DFT (r2SCAN) run on CaGdIrPt (Amm2) finished: magnetic moment = 1.8 μB/atom
optB88-vdW run on Au₃Cu₅Co₂Fe₂ (Cm) finished: magnetic moment = 0.7 μB/atom
DFT (LDA) run on CeCu2Pb2 (I4/mmm) finished: magnetic moment = 0.2 μB/atom
DFT (r2SCAN) run on rosiaite-type nickel(II) antimonate, pressurized to 3 GPa finished: magnetic moment = 0.2 μB/atom